With DFT-HSE06, we obtain for Mg4Ce2PtCu (Amm2) a net spin moment of 0.28 μB per atom.
Calculations on Mn2GeI6 (C2/m, #12) with DFT-r2SCAN yield a net spin moment of 1.11 μB per atom.